At the HSE06 level, MgLu3O (Pmmm) (on the lattice of MgSc3O) shows a density of states N(E) averaged over approximately E_F ± 0.2 eV of 0.500 states/eV per atom. According to HSE06, Cs4AuCuAs2 (C2/m) (uniaxially strained by -1.5% along [100]) has a calculated band gap of 1.61 eV. According to r²SCAN, ordered HgSe0.2Te0.8 (R3m) has a lowest zone-centre optic mode frequency (negative when imaginary) of 15.22 1/cm. At the r²SCAN level, HfAu2 (I4/mmm) shows a calculated band gap of 0.00 eV.